Calculated properties

We ran r2SCAN on interstitial N at the coincidence interface of Al-terminated θ-CuAl2(001) with TiN(001) (lowest-energy interstitial position, area per solute 0.72 nm², commensurate at 1:4 surface cells, twist angle of 0°, in-plane strains of 0.3% and 0.3% in TiN) (remark: not checked against measurements; an idealized interface, with no sites tried inside the TiN) and found that its segregation energy from an interstitial site in bulk CuAl2 (negative if bound) is 0.03 eV. When interstitial F at the (101)[010] symmetric tilt grain boundary in θ-CuAl2 (one solute atom per 0.92 nm²) is calculated with RPBE (remark: not checked against measurements; a lower structure of the clean boundary exists), the segregation energy from an interstitial site in bulk CuAl2 (negative if bound) (most stable site) is -0.51 eV. We ran PBEsol on interstitial H at the metastable form of the coincidence interface of Al-terminated θ-CuAl2(001) with N-terminated WC-type TaN(0001) (one impurity atom per 1.08 nm², near-coincidence match of 3:15 surface cells, in-plane rotation 15°, misfit accommodated by straining TaN 0.1% and -3.7%) (remark: not checked against measurements; an idealized interface, with no sites tried inside the TaN; the clean interface may be only metastable; a lower structure may exist) and found that its segregation energy from an interstitial site in bulk CuAl2 (negative if bound) (most stable site) is -0.47 eV. When interstitial H at the coincidence interface of Al-terminated θ-CuAl2(001) with O-terminated α-quartz SiO2(0001) (one impurity atom per 1.08 nm², near-coincidence match of 3:5 surface cells, in-plane rotation 15°, misfit accommodated by straining SiO₂ 3.5% and -0.4%) is calculated with RPBE (remark: not checked against measurements; an idealized interface, with no sites tried inside the SiO2; the partner has distorted), the segregation energy from an interstitial site in bulk CuAl2 (negative if bound) (most stable site) is -0.62 eV.